Simulation summary

Ti3Cr2CN4 (space group R3m), substitutional vanadium on the Ti site (site 3 of 3), substitution level 1/12; r²SCAN (remark: doubtful); lattice parameter a: 2.995 angstrom; c: 36.04 angstrom; average bond length at the dopant site (6 nearest neighbors): 2.131 angstrom; per-atom volume change ΔV/V0: -0.375 %
TiNbO4 (space group Pmma); r²SCAN; lattice parameter a: 3.910 angstrom; unit-cell parameter b: 6.252 angstrom; c: 8.936 angstrom
Sn4Pb12Se4AsTe11 (space group R3m); r²SCAN; lattice parameter a: 8.962 angstrom; c: 44.65 angstrom
Pb2AlZr5 (space group C2/c), substitutional Sn on the Al site (SnAl), substitution level 1/4; r²SCAN; lattice parameter a: 12.64 angstrom; unit-cell parameter b: 11.34 angstrom; c: 5.604 angstrom; average bond length at the dopant site (10 nearest neighbors): 2.951 angstrom; per-atom volume change ΔV/V0: 0.690 %
Mo6BiSe8 (space group R-3), S substituting for Se (4-fold site), 1 in 16; r²SCAN (remark: doubtful: the cells may differ in a second way, such as a distortion that only some of them made, so their differences needn't come from the stated change); lattice parameter a: 9.648 angstrom; c: 11.81 angstrom; average bond length at the dopant site (4 nearest neighbors): 2.500 angstrom; per-atom volume change ΔV/V0: 0.560 %
CsGeBiBr6 (space group P312); GGA-PBEsol; lattice parameter a: 7.251 angstrom; c: 8.042 angstrom; crystallographic density Dx: 4.054 g cm⁻³; mean nearest-neighbour (NN) spacing: 2.890 angstrom; shortest interatomic distance: 2.794 angstrom
skippenite (Bi2Se2Te) (space group R-3m), substitutional Er on the Bi site (ErBi), substitution level 1/14; rVV10; lattice parameter a: 4.319 angstrom; c: 29.70 angstrom; average bond length at the dopant site (6 nearest neighbors): 3.025 angstrom; per-atom volume change ΔV/V0: -0.301 %
VNb2Hf2C5 (space group R-3m), substitutional Mo on the Nb site (Mo(Nb)), substitution level 1/8; r²SCAN; lattice parameter a: 3.181 angstrom; c: 38.40 angstrom; average bond length at the dopant site (6 nearest neighbors): 2.224 angstrom; per-atom volume change ΔV/V0: -0.338 %
Hf2NaN3 (space group P-3m1), substitutional Ag on the Na site (AgNa), substitution level 1/4; r²SCAN; lattice parameter a: 3.245 angstrom; c: 8.305 angstrom; average bond length at the dopant site (6 nearest neighbors): 2.595 angstrom; per-atom volume change ΔV/V0: 0.288 %
AlGa4Au3Ca2 (space group C222), substitutional Ge on the Ga site (GeGa) (site 2 of 3), substitution level 1/12; r²SCAN; lattice parameter a: 5.890 angstrom; unit-cell parameter b: 5.892 angstrom; c: 11.45 angstrom; average bond length at the dopant site (8 nearest neighbors): 2.798 angstrom; per-atom volume change ΔV/V0: 0.114 %
NiZr8 (space group I4/mmm); r²SCAN; lattice parameter a: 10.90 angstrom; c: 3.243 angstrom; crystallographic density Dx: 6.796 g cm⁻³; mean nearest-neighbour (NN) spacing: 2.942 angstrom; average distance from Zr to its 12 nearest neighbors: 3.166 angstrom
Ti3FePd12 (space group P-6m2); r²SCAN; lattice parameter a: 5.508 angstrom; c: 8.941 angstrom
InCo2FeN (space group P4/mmm), substitutional P on the N site (PN), substitution level 1/6; GGA-PBEsol; lattice parameter a: 3.851 angstrom; c: 3.853 angstrom; average bond length at the dopant site (6 nearest neighbors): 2.096 angstrom; per-atom volume change ΔV/V0: 4.115 %
AlGa2P3 (space group Cc); r²SCAN; lattice parameter a: 6.689 angstrom; unit-cell parameter b: 11.59 angstrom; c: 6.689 angstrom
Hg2SiTe4 (space group I-4), substitutional Au on the Hg site (AuHg) (site 2 of 2), substitution level 1/10; r²SCAN; lattice parameter a: 6.106 angstrom; c: 12.27 angstrom; average bond length at the dopant site (4 nearest neighbors): 2.737 angstrom; per-atom volume change ΔV/V0: -1.077 %
HgCd4Te2Se3 (space group Cm); GGA-PBEsol (remark: doubtful: the k-mesh, or the interpolation on it, may be too coarse); lattice parameter a: 7.652 angstrom; unit-cell parameter b: 4.441 angstrom